Computed values

ordered AlSb0.5As0.25P0.25 in P-42m, tetragonal by PBEsol+D3(BJ) (remark: doubtful: it includes the strain energy of another functional's geometry) -> ΔH_mix relative to Al4Sb3P (P-43m) and Al4As3P (P-43m) 19.83 meV/atom